First-principles data

With PBEsol on HSE06 geometries, we obtain for Mn on Ga's site next to interstitial Li in wurtzite GaN (P63mc) (charge 0, spin 5/2, about Cs symmetry, nucleus: Mn with 4 N at 1.99 to 2.15 Å and 1 Li at 2.31 Å, part of the defect and with the most spin) (remark: transition-metal guests' couplings missed their lab check; the orbital term is left out, and may be large) an isotropic ⁵⁵Mn hyperfine coupling a of -64.8 MHz and an axial ⁵⁵Mn hyperfine coupling b (A∥ = a + 2b) of 0.18 MHz.